Computed values

Calculations on Li₂HfTeO₆ in No. 146 with r2SCAN+rVV10 yield a crystal density of 6.58 g cm⁻³, an energy relative to competing phases of -11 meV per atom and a cohesive energy of the solid of 5.33 eV atom⁻¹.
With r2SCAN+rVV10, we obtain for magnesium indium telluride in No. 82 an E_form of -0.61 eV atom⁻¹.
Calculations on CrNb12O10 in P4/mmm (j: 0.74, double counting: following, bands: r2scan, kelvin: 600) with r2SCAN+DMFT at 600 K with J = 0.74 eV, paramagnetic yield a DMFT spectral gap in the paramagnetic state of 0.0 eV, a maximum single-axis long-lived local moment of the paramagnetic phase from DMFT of 1.70 μB and a largest instantaneous local magnetic moment along one axis from DMFT of 2.63 μB.
Calculations on Rb4NaGeO3(NH)(NH2) in P-1 with r2SCAN yield a volume of 17.3 Å^3/atom.